Calculated properties

DFT-r2SCAN gives Fe$_{3}$Pt$_{12}$Cu [P4/mmm] a ⟨V$_{Bader}$⟩(Fe) of 9.5 Å³, a ⟨V$_{Bader}$⟩(Pt) of 16.3 Å³ and a ⟨V$_{Bader}$⟩(Cu) of 10.1 Å³.

DFT-r2SCAN predicts that Y$_{2}$AuSi$_{3}$ [Fmmm] has an ω$_{p}$ of 2.91 eV, a r.m.s. Fermi speed of 4.43 ×10⁵ m/s, a resistivity–mean free path product (ρλ) of 27.8 ×10⁻¹⁶ Ω m², a lowest plasma frequency ω$_{p}$ of 2.81 eV, a Drude plasma energy (maximum over directions) of 3.00 eV and a ρλ along the most favorable axis of 25.0 ×10⁻¹⁶ Ω m².